Simulation summary

compound & space group & case & theory & remark & result \\
\hline
hydroxylated β-Ga2O3(010), with 5.8 terminal OH and 5.8 bridging OH per nm² & - & reaction O-H* + O-GaMe2* → (O)2GaMe* + CH4 (later ligand exchange; following O-H* + GaMe3 → O-GaMe2* + CH4; the grafted Ga is bonded to one O and one OH of the surface), 1.37 nm² cell & RPBE//r²SCAN+rVV10 & r2SCAN+rVV10 missed its lab check on barriers & activation barrier 0.66 eV; reverse barrier (from the adsorbed products) 1.52 eV \\
cubic Ag2 Al1 Sc1 & No. 225 & - & r²SCAN+SOC & not checked against measurements & Fermi surface area summed over both spins 21.6 Å⁻²; mean Fermi velocity 6.75 ×10⁵ m/s; density of states at the Fermi level 0.389 states/(eV atom) \\
wurtzite aluminum nitride & - & point defect $\mathrm{P_{Al}}$, lowest-energy configuration for each charge state & DFT (r2SCAN) & not checked against measurements & transition level above valence band (+2/0) 3.41 eV; pressure coefficient of the transition level's height above the valence band (+2/0) 24 meV/GPa; pressure coefficient of the transition level's depth below the conduction band (+2/0) 18 meV/GPa \\
low-density amorphous InGaZnO$_4$ (5.24 g/cm³) & - & In atom (bonded to 5 O; 3.47 Å from the defect) at an O vacancy holding two H (charge 0; as two H on metals; the missing O was bonded to 2 In and 1 Ga; nearest metals Ga at 1.8 Å, In at 2.3 Å, In at 2.4 Å, Ga at 3.2 Å and Ga at 3.4 Å) & HSE06 on r²SCAN geometries & such values missed their lab check, which had only other elements; a learned potential made the glass & quadrupole coupling C_Q of ¹¹⁵In 196 MHz \\
gas-phase reaction Si(NHMe)4 → Si(NHMe)3 + NHMe & - & - & ωB97M(2)//PBE0-D3(BJ) & not checked against measurements & bond dissociation enthalpy at 298 K 451.0 kJ/mol \\
SiClN(CH$_3$)$_2$(ads) → SiN(CH$_3$)$_2$(ads) + Cl(ads) on CoSi(100) with mixed Co/Si termination & - & - & harmonic transition-state theory on optB88-vdW//rev-vdW-DF2 & the same calculation in rev-vdW-DF2 missed its lab check on barriers; the saddle has no imaginary mode on a rigid slab; an earlier saddle may be higher & log10 of the forward rate constant in s⁻¹ (200 °C) 9.3; log10 of the forward rate constant in s⁻¹ (300 °C) 10.1; log10 of the forward rate constant in s⁻¹ (400 °C) 10.7 \\
antipolar orthorhombic (Pbca) HfO2 with Si on 12.5% of the cation sites & - & stress-free, one quasi-random Hf28Si4O64 cell & DFT (LDA) & not checked against measurements; the monoclinic phase is strongly distorted & energy relative to the monoclinic phase 91.3 meV per formula unit \\
wurtzite gallium nitride & - & point defect $\mathrm{Li_{Ga}}$, charge 0, spin 1, about Cs symmetry, nucleus: Ga with 4 N at 1.92 to 1.96 Å, 1.96 Å from the atom with the most spin, mean of 3 alike & PBEsol on HSE06 geometries & - & quadrupole coupling eQVzz/h of ⁶⁹Ga 11.5 MHz; net spin on the atom (in its Voronoi cell) -0.001 electrons \\
gas-phase reaction Hf(MeCp)(NMe2)3 → Hf(MeCp)(NMe2)2 + NMe2 & - & - & a collision-limit estimate on ωB97M(2)//PBE0-D3(BJ) & not checked against measurements & log10 of an upper bound on the high-pressure rate constant in s⁻¹ (200 °C) -22.0; log10 of an upper bound on the high-pressure rate constant in s⁻¹ (300 °C) -14.7; log10 of an upper bound on the high-pressure rate constant in s⁻¹ (400 °C) -9.5 \\
the aqueous cleavage of the Hf-O bond of Hf(OH)3-OHf(OH)3 (a cluster model of HfO2) by HO2⁻ (keeping its O-O bond) & - & 3 further explicit waters, etchant at 1 mol/L, a path on which the metal first binds the new group & LC-ωPBE-D3(BJ)/SMD//B3LYP-D4 & this method missed its lab check; the change with temperature is unreliable; the metal has fewer neighbors than in many solids, so may react far more easily than its film; the metal may hold too few waters; ωB97M-V's barriers on metals are below measured ones; forms with a further bridge, which can be much lower, were left out & log10 of the Eyring rate per bond in s⁻¹ (80 °C, 1 mol/L of etchant) 3.6 \\
Si-O bond breaking by HCl(aq) in SiO$_2$ modeled as a Si(OH)$_2$F-OSiH$_3$ cluster & - & with 3 extra waters treated explicitly, 1 mol L⁻¹ preassembled etchant, direct pathway involving no adduct & r²SCAN-D4/SMD//B3LYP-D4 & this method missed its lab check & Gibbs energy barrier at 25 °C (largest rise from the reactants or any minimum reached first) 92.6 kJ/mol; log10 of the Eyring rate per bond in s⁻¹ (25 °C, 1 mol/L of preassociated etchant) -3.4 \\
amorphous SiO$_2$ surface with an OH density of 4.1 nm⁻² & - & bis(2,4-dimethylpentadienyl)ruthenium adsorbed on a full inhibitor layer of bis(dimethylamino)dimethylsilane (bound by SiMe2(NMe2)2 + H* → SiC4H12N* + C2H7N; 2.1 per nm²), less one molecule per cell,, 1.45 nm² periodic slab model & r²SCAN+rVV10 & not checked against measurements; one patch of a glass that a learned potential made; the reference layer relaxed to a lower form; the slab has a lower form & molecular adsorption energy (negative if bound) -0.78 eV \\
gas-phase reaction WO2(NH2)2 → WO2(NH2) + NH2 & - & - & a collision-limit estimate on PBE0-D3(BJ) & not checked against measurements & log10 of an upper bound on the high-pressure rate constant in s⁻¹ (200 °C) -26.5; log10 of an upper bound on the high-pressure rate constant in s⁻¹ (300 °C) -18.7; log10 of an upper bound on the high-pressure rate constant in s⁻¹ (400 °C) -13.2 \\
diamond cubic silicon & No. 227 & point defect $\mathrm{Re_{i}}$, net magnetization 1 μB (q = 0), 2 μB (q = -1) & HISS & the spin is unsure; such values missed their lab check & vertical photoionization energy (electron release from charge -1) 0.08 eV; vertical emission energy if radiative (hole capture at charge -1) 1.34 eV; vertical photoionization energy (hole release from charge 0) 1.39 eV \\
the reaction Mo(CH2CHCH2)Cp(CO)2* → Mo(CH2CHCH2)(CO)2* + (Cp)* on Mo(110) precovered with 2.9 CH2CHCH2 per nm² & - & 1.75 nm² cell & r²SCAN+rVV10//rev-vdW-DF2 & the same calculation in rev-vdW-DF2 missed its lab check on clean surfaces' barriers; the layer rearranges into a higher form than its reference, and a lower one may exist; the search may have missed a lower arrangement of the layer; a lower path may have been missed; only an estimate, as no saddle converged; DFT didn't follow the whole path & energy of the transition state relative to the gas-phase reactant 0.26 eV \\
the reaction Co(tmeda)* → Co(CH3N(CH3)CH2CHN(CH3)CH3)* + H* on Co(0001) & - & tmeda: tetramethylethylenediamine & harmonic transition-state theory on RPBE//rev-vdW-DF2 & the barrier may be too low, as DFT didn't follow the whole path & log10 of the forward rate constant in s⁻¹ (200 °C) -1.8; log10 of the forward rate constant in s⁻¹ (300 °C) 0.9; log10 of the forward rate constant in s⁻¹ (400 °C) 2.8; log10 of the backward rate constant in s⁻¹ (300 °C, per site at unit coverages) 9.6 \\